First-principles data

Indium at the titanium position (InTi) in dititanium nitride (P4₂/mnm) was studied in r2SCAN meta-GGA, where its μ(In) equals 0 μB, its relaxation volume equals 6.4 Å^3 and its shortest indium-nitrogen distance equals 2.23 Å.